Calculated properties

Formula	Space group	Case	Functional	Remark	Isotropic ⁹¹Zr HFCC [MHz]
monoclinic ZrO<sub>2</sub>	P2<sub>1</sub>/c, monoclinic	Ga–Ti complex (Ga<sub>Zr</sub>–Ti<sub>Zr</sub>), charge 0, spin 1/2, about C1 symmetry, nucleus: Zr with 7 O at 2.05 to 2.23 Å, 2.15 Å from the atom with the most spin	r2SCAN on HSE06 geometries	hardly checked against measurements for such a metal; a lower, rearranged state exists; the isotropic part is numerically unsure by about 3 MHz; the isotropic part lacks core polarization; in a test radical the isotropic part was over 25% off the all-electron value	11.1